Compound	Space group	Case	Method	Remark	Result
HfFeRhIn	F$\bar{4}$3m	$\mathrm{V_{Rh}}$ (q = 0), 32-atom cell	DFT-PBEsol	doubtful	electronic density of states near the Fermi level (within about 0.4 eV) 0.709 states/eV per atom; near-E$_F$ spin polarization 0.56 %; net magnetic moment of the simulation cell (spin only) 0.166 Bohr magnetons; largest local spin magnetic moment μ$_{spin}$ 0.607 Bohr magnetons
Mn$_6$N	C2/m	$\mathrm{C_{i}}$ (q = 0), 28-atom cell	DFT-HSE06	-	electronic density of states near the Fermi level (within about 0.4 eV) 0.726 states/eV per atom
AgCu$_3$Al$_2$	P3m1	$\mathrm{V_{Ag}}$ (q = 0), 54-atom cell	DFT-PBEsol	-	electronic density of states near the Fermi level (within about 0.4 eV) 0.306 states/eV per atom
Ta$_2$Nb$_9$	C2/m	$\mathrm{V_{Nb}}$ (q = 0) (site 3 of 5), 33-atom cell	r2SCAN+rVV10	-	electronic density of states near the Fermi level (within about 0.4 eV) 1.286 states/eV per atom